DFT results

RPBE on r2SCAN+rVV10 geometries predicts that a ferroelectric o-phase (Pca21) Hf0.5Zr0.5O2 (001) layer between two grounded W (110) contacts (8 cation monolayers, chemically ordered alloy, epitaxially strained bcc W, ideal abrupt monodomain, nonpolar reference cubic fluorite, Pt substituted for the electrode metal in the plane next to the film at the top interface, P pointing into the top interface) (remark: not checked against measurements; an electrode reconstructed) has a shift of the top interface's electron barrier from the unmodified interface's of 1.05 eV.